Computed values

- monoclinic PbHfO3 in No. 12: HSE06 highest Γ-point phonon frequency of the simulation cell 634.8 1/cm
- Bi2S2Te in C2/m: rVV10 calculated band-gap energy 0.91 eV
- monoclinic AgGe2P3 in No. 8: r2SCAN average volume per atom 20.9 Å3/atom
- orthorhombic PtAu in No. 59: HISS calculated band-gap energy 0.00 eV [measured: Au0.5Pt0.5 (alloy): band gap 0 eV (metallic, no gap)]
- cubic NaAg3HfSe4 in No. 215: MS1 formation energy per atom -0.73 eV per atom
- orthorhombic ZrSi2C3 in No. 25: r2SCAN unit-cell parameter a 3.224 Å, length of lattice vector b 9.814 Å, unit-cell parameter c 4.645 Å, mass per unit volume 4.146 g/cm^3, average nearest-neighbor distance 1.947 Å
- cubic HfPtSi in No. 216: rSCAN conduction-band effective mass 1.05 m₀
- trigonal CsKNaAs in No. 164: MACE-MPA-0 (machine-learned potential) bulk modulus 10 GPa
- rhombohedral NaBiS2 in No. 160: PBEsol lowest optical phonon frequency at Γ (imaginary shown as negative) 84.93 1/cm, average high-frequency dielectric constant 8.532, direction-averaged lattice contribution to the thermal conductivity at 300 K 1.997 W/m·K, phonon thermal conductivity κ_ph in the plane normal to c at 300 K 2.466 W/m·K, lattice contribution to the c-axis thermal conductivity at 300 K 1.059 W/m·K, mean κ_lat of the monoisotopic crystal at T = 300 K 1.998 W/m·K
- In5As4Sb in I-4m2, +2.4% uniaxial strain along [001]: PBEsol average volume per atom 29.6 Å3/atom
- monoclinic SnGe3S8 in No. 5: LDA (remark: doubtful: it relaxed to a cell whose proportions differ from the given one's by over 8%) conduction-band effective mass 0.34 m₀
- Sr3S2Te in P-3m1: PBEsol (remark: without LO-TO splitting) highest phonon wavenumber at q = 0 (without LO–TO splitting) 243 1/cm
- Mg2AsP7 in P1, -2% biaxial strain in the (001) plane: LDA E_strain 5.713 meV atom⁻¹, average in-plane stress (tensile positive) -2.414 GPa
- tetragonal Cs3O4F in No. 139, constrained to the Rb3O4F lattice: r2SCAN DOS near E_F (about ±0.2 eV) 1.116 states/eV per atom
- cubic Y3SiC in No. 221, constrained to the Sc3SiC lattice: SevenNet-l3i5 (machine-learned potential) (remark: without LO-TO splitting) highest phonon wavenumber at q = 0 (without LO–TO splitting) 645 1/cm
- HfTi2C3 in P3m1: HSE12s calculated band-gap energy 0.00 eV